PBE0-D3(BJ) predicts that the gas-phase reaction TaOF3 → TaOF2 + F has a Ta-F distance to the leaving ligand in the reactant of 1.859 Å, a total Wiberg-Mayer bond order to the leaving ligand of 0.81, a relaxed force constant of the bond that breaks of 479 N/m, a Bader charge on the leaving ligand in the reactant of -0.67 e and an electronic dissociation energy to unrelaxed fragments of 643 kJ/mol.